Simulation summary

SrPdO3 [C2/m], -1% biaxial strain in the (010) plane; PBEsol; energy relative to the unstrained cell 1.892 meV/atom; mean in-plane stress, positive in tension -2.291 GPa